First-principles data

orthorhombic HfZr2CN2 (0 1 0) surface (Imm2), 9.2 Å film by GGA-PBE -> surface energy 1.43 J/m²